First-principles data

With r²SCAN, we obtain for hexagonal Ac(OH)3 (P63/m, no. 176) a 11 component of the elastic stiffness tensor in Voigt notation of 74.4 GPa, a 12 component of the elastic stiffness tensor in Voigt notation of 33.7 GPa, a 13 component of the elastic stiffness tensor in Voigt notation of 38.2 GPa, a 33 component of the elastic stiffness tensor in Voigt notation of 130 GPa and a 44 component of the elastic stiffness tensor in Voigt notation of 12.2 GPa.
Calculations on tetragonal CaZrNbIr2 (I-4m2, no. 119) with r²SCAN yield a density of electronic states at ε_F of 0.51 per eV per atom.
Calculations on monoclinic LaMgMnSnO6 (Pc, no. 7) with r²SCAN+U yield a La 5d orbital occupancy per atom of 1.2, a La 5d-band center vs. VBM (occupied states) of -3.25 eV, a La 4f orbital occupancy per atom of 0.2, a La 4f-band center vs. VBM (occupied states) of -2.27 eV, a Mn 3d orbital occupancy per atom of 4.9 and a Mn 3d-band center vs. VBM (occupied states) of -3.45 eV.
Calculations on tetragonal Cu2Au2Bi (P4/mbm, no. 127) with r²SCAN yield a Cu 3d orbital occupancy per atom of 9.8, a copper 3d band centre (filled states only, Fermi level at zero) of -2.63 eV, an Au 5d orbital occupancy per atom of 9.7, a gold 5d band centre (filled states only, Fermi level at zero) of -4.70 eV, a Bi 6s orbital occupancy per atom of 1.9 and a bismuth 6s band centre (filled states only, Fermi level at zero) of -10.97 eV.